DFT results

(010)-oriented Rb2SrSn2Se4 surface [C2/m, No. 12], 6.3 Å thick
functional: HISS
VBM depth below vacuum: 5.06 eV

MgLu2TiO6 [R-3], (11-20) surface, 10.9 Å film
functional: BEEF-vdW
VBM depth below vacuum: 6.36 eV

(11-20)-oriented Mg2Pb3S3Se2 surface [R-3m, No. 166], 4.0 Å thick
functional: rSCAN
VBM depth below vacuum: 5.56 eV

(10-11)-oriented MgBe2N2 surface [P-3m1, No. 164], 6.8 Å thick
functional: HSE06
VBM depth below vacuum: 4.77 eV

(100)-oriented Mg2ZnO3 surface [Cmc21, No. 36], 4.9 Å thick
functional: TASK
VBM depth below vacuum: 5.04 eV

MoSTe [Imm2], sheet, 2 layers
functional: r2SCAN+rVV10
VBM depth below vacuum: 5.15 eV

(100)-oriented KZrF5 surface [Immm, No. 71], 10.4 Å thick
functional: r2SCAN+D3(BJ)-ATM
VBM depth below vacuum: 8.36 eV

Zr2Sn3S3Se7 [Cm], sheet, 2 layers
functional: r2SCAN
remark: doubtful
VBM depth below vacuum: 6.24 eV